1. HfTi2Fe3Rh3Ga3 in Imm2, orthorhombic: r²SCAN enthalpy of formation -0.57 eV atom⁻¹